Computed values

Compound & Space group & Case & Theory & Remark & Result \\
\hline
ZrTiSn (10-10) surface & P-62m, #189 & thickness t = 12.9 Å & PBEsol & - & electronic DOS in a window of about ±0.2 eV centered on the Fermi energy 1.074 states/eV per atom \\
FeIrCo4 (110) surface & Pmmm, #47 & thickness t = 4.1 Å & r2SCAN & not the ground state & electronic DOS in a window of about ±0.2 eV centered on the Fermi energy 0.985 states/eV per atom; near-EF spin polarization -49.02 %; largest local magnetic moment (spin contribution) 2.991 μ_B \\
ScSbTe (010) surface & Pnma, #62 & thickness t = 4.0 Å & optB88-vdW & - & electronic DOS in a window of about ±0.2 eV centered on the Fermi energy 1.018 states/eV per atom \\
Sc5RhGa4 (110) surface & P4/mmm, #123 & thickness t = 9.3 Å & HSE12 & - & electronic DOS in a window of about ±0.2 eV centered on the Fermi energy 0.468 states/eV per atom \\
Pt2SnBi (100) surface & Pmmn, #59 & thickness t = 8.4 Å & WC & doubtful & electronic DOS in a window of about ±0.2 eV centered on the Fermi energy 0.579 states/eV per atom \\
Rh3Pt & P63/mmc & (0001) surface, 4.4 Å film & WC & doubtful & electronic DOS in a window of about ±0.2 eV centered on the Fermi energy 1.721 states/eV per atom \\
Ca2Cr3O8 (110) surface & C2/m, #12 & thickness t = 15.3 Å & BEEF-vdW & - & electronic DOS in a window of about ±0.2 eV centered on the Fermi energy 0.421 states/eV per atom; near-EF spin polarization 100 %; largest local magnetic moment (spin contribution) 2.301 μ_B \\
Ag4CuZn5 (110) surface & P4/mmm, #123 & thickness t = 8.4 Å & PBEsol & doubtful & electronic DOS in a window of about ±0.2 eV centered on the Fermi energy 0.220 states/eV per atom \\
BaPd2Au & R-3m, #166 & - & v2-sregTM & - & electronic DOS in a window of about ±0.2 eV centered on the Fermi energy 0.369 states/eV per atom; mean carrier speed at the Fermi energy 7.704 10⁵ m/s \\
Mg5ZnGa4 (110) surface & P4/mmm, #123 & thickness t = 9.3 Å & r²SCAN+SOC & - & electronic DOS in a window of about ±0.2 eV centered on the Fermi energy 0.363 states/eV per atom \\
HfNiGa (10-10) surface & P-62m, #189 & thickness t = 17.6 Å & PBEsol & - & electronic DOS in a window of about ±0.2 eV centered on the Fermi energy 0.498 states/eV per atom \\
YMn2GeSi & - & (100) film, about 8 Å thick & LDA & - & electronic DOS in a window of about ±0.2 eV centered on the Fermi energy 0.751 states/eV per atom; near-EF spin polarization -24.91 %; largest local magnetic moment (spin contribution) 2.497 μ_B \\
Rh2CoAl (11-20) surface & P3m1, #156 & thickness t = 5.4 Å & PBEsol & - & electronic DOS in a window of about ±0.2 eV centered on the Fermi energy 1.250 states/eV per atom; near-EF spin polarization -12.20 %; largest local magnetic moment (spin contribution) 1.515 μ_B \\
TaVMo & - & (100)-cut slab, film thickness ~8 Å, plane indexed on the ordered lattice, Ti replacing the outermost V atoms & HSE06 & - & electronic DOS in a window of about ±0.2 eV centered on the Fermi energy 0.654 states/eV per atom \\
BaSr2Zn & - & (110)-cut slab, film thickness ~8 Å, plane indexed on the ordered lattice, La replacing the outermost Ba atoms & r2SCAN & - & electronic DOS in a window of about ±0.2 eV centered on the Fermi energy 1.212 states/eV per atom \\
NdCuSi & P63/mmc & - & PBEsol & - & electronic DOS in a window of about ±0.2 eV centered on the Fermi energy 3.111 states/eV per atom; near-EF spin polarization 88.12 %; largest local magnetic moment (spin contribution) 2.985 μ_B \\
Co2NiCu (11-20) surface & R3m, #160 & thickness t = 3.7 Å & HSE06 & - & electronic DOS in a window of about ±0.2 eV centered on the Fermi energy 0.196 states/eV per atom; near-EF spin polarization 26.69 %; largest local magnetic moment (spin contribution) 2.240 μ_B \\
Y3N2 & R-3m & (11-20) surface, 6.9 Å film & PBEsol & - & electronic DOS in a window of about ±0.2 eV centered on the Fermi energy 0.638 states/eV per atom \\
TiRuRhZn & - & (110)-cut slab, approx. thickness 8 Å, Ir instead of the outermost Rh & optB86b-vdW & - & electronic DOS in a window of about ±0.2 eV centered on the Fermi energy 0.639 states/eV per atom \\
Co3Ni & Pmmn, #59 & - & HSE06 & doubtful: the cells may be in different spin or electronic states, so their differences needn't come from the stated change & electronic DOS in a window of about ±0.2 eV centered on the Fermi energy 0.378 states/eV per atom; near-EF spin polarization -49.58 %; largest local magnetic moment (spin contribution) 2.062 μ_B \\
WAlO4 (010) surface & P21/c, #14 & thickness t = 9.0 Å & r2SCAN & - & electronic DOS in a window of about ±0.2 eV centered on the Fermi energy 0.399 states/eV per atom \\
ScAu2AgGa2 (11-20) surface & P-3m1, #164 & thickness t = 4.4 Å & HSE06 & - & electronic DOS in a window of about ±0.2 eV centered on the Fermi energy 0.491 states/eV per atom \\
Pd3Au3Cu2 (100) surface & Immm, #71 & thickness t = 3.9 Å & r2SCAN & - & electronic DOS in a window of about ±0.2 eV centered on the Fermi energy 0.543 states/eV per atom \\
La2ZnIn & P4/mmm, #123 & - & r²SCAN+SOC & - & electronic DOS in a window of about ±0.2 eV centered on the Fermi energy 0.857 states/eV per atom; mean carrier speed at the Fermi energy 2.795 10⁵ m/s \\